Simulation summary

With HSEsol, we obtain for VPd11(010) surface (Cmmm) (d_slab = 5.8 Å) (remark: doubtful: it includes the strain energy of another functional's geometry) a surface energy σ of 1.72 J/m^2.

Calculations on 2H delafossite silver aluminate(10-10) surface (d_slab = 12.5 Å) with hybrid DFT (HSE06) yield a surface energy σ of 0.82 J/m^2.

Calculations on MgLaCu2(10-10) surface (P63/mmc) (d_slab = 4.0 Å) with hybrid DFT (HSE06) (remark: doubtful: it includes the strain energy of another functional's geometry) yield a surface energy σ of 1.22 J/m^2.

Calculations on the (001) surface of AmP (Fm-3m) (8.4 Å film) with MS-B86bl (remark: doubtful: it includes the strain energy of another functional's geometry) yield a surface energy σ of 0.75 J/m^2.

With DFT (LDA), we obtain for the (11-20) surface of AgInTe2 (P3m1) (4.6 Å film) (remark: doubtful: it includes the strain energy of another functional's geometry) a surface energy σ of 0.28 J/m^2.

Calculations on CaZnAl(100) surface (Imm2) (d_slab = 9.0 Å) with DFT (r2SCAN) yield a surface energy σ of 1.11 J/m^2.

Calculations on CuAl11(100) surface (C2/m) (d_slab = 14.5 Å) with EAM (force field) yield a surface energy σ of 0.99 J/m^2.

Calculations on Pt3Cu4(001) surface (I4/mmm) (d_slab = 12.1 Å) with r2SCAN+SOC (remark: doubtful: it includes the strain energy of another functional's geometry) yield a surface energy σ of 1.97 J/m^2.

With vdW-DF-cx, we obtain for LiTaRuSi(110) surface (F-43m) (d_slab = 10.6 Å) (remark: doubtful: it includes the strain energy of another functional's geometry) a surface energy σ of 2.55 J/m^2.

Calculations on ScCoPtGa(110) surface (F-43m) (d_slab = 4.3 Å) with DFT (PBEsol) yield a surface energy σ of 1.40 J/m^2.

With MACE-MPA-0 (machine-learned potential), we obtain for KLuO2(11-20) surface (R-3m) (d_slab = 5.0 Å) a surface energy σ of 1.19 J/m^2.

Calculations on NbRu6Al5(001) surface (Immm) (d_slab = 12.7 Å) with DFT (r2SCAN) yield a surface energy σ of 2.44 J/m^2.

With optB88-vdW, we obtain for NbV2Mo(110) surface (P4/mmm) (d_slab = 4.3 Å) (remark: doubtful: it includes the strain energy of another functional's geometry) a surface energy σ of 2.60 J/m^2.

With r2SCAN+SOC, we obtain for Hf3Rh2CuGaAl2(010) surface (Amm2) (d_slab = 12.4 Å) (remark: doubtful: it includes the strain energy of another functional's geometry) a surface energy σ of 2.33 J/m^2.

Calculations on the (100) surface of Pb3SnSe4 (I4/mmm) (12.1 Å film) with r2SCAN+rVV10 yield a surface energy σ of 0.28 J/m^2.

Calculations on the (10-10) surface of MgCu5 (R32) (5.2 Å film) with DFT (r2SCAN) yield a surface energy σ of 1.53 J/m^2.